First-principles data

With DFT-PBEsol, we obtain for Ga2 S2 Se1 Te1 Zn1 (P1, triclinic) (-0.8% uniaxial strain along [001]) an onset energy of strong light absorption (abs. coeff. 10/μm) of 2.325 eV, an optical reflectance for 589 nm light of 30.97 %, a refractive index at 589 nm of 3.496, a k (589 nm) of 0.207, a refractive index at 193 nm of 1.825 and a k (193 nm) of 2.262.
With DFT-PBEsol, we obtain for cotunnite hafnia (+1% uniaxial strain along [010]) an onset energy of strong light absorption (abs. coeff. 10/μm) of 5.111 eV, an optical reflectance for 589 nm light of 18.04 %, a refractive index at 589 nm of 2.477, a k (589 nm) of 0.000, a refractive index at 193 nm of 3.255 and a k (193 nm) of 1.051. In the lab, unstrained HfO2 (phase not stated) shows a refractive index of 1.95 (infrared).
With DFT-r2SCAN, we obtain for tetragonal yttrium niobate (I41/a, tetragonal) an onset energy of strong light absorption (abs. coeff. 10/μm) of 4.764 eV, an optical reflectance for 589 nm light of 14.52 %, a refractive index at 589 nm of 2.231, a k (589 nm) of 0.000, a refractive index at 193 nm of 2.510 and a k (193 nm) of 0.820.
Calculations on B4BiAsSb2 (Amm2) (-1.6% biaxial strain in the (001) plane) with DFT-r2SCAN yield an onset energy of strong light absorption (abs. coeff. 10/μm) of 2.738 eV, an optical reflectance for 589 nm light of 33.97 %, a refractive index at 589 nm of 3.793, a k (589 nm) of 0.072, a refractive index at 193 nm of 1.902 and a k (193 nm) of 3.226.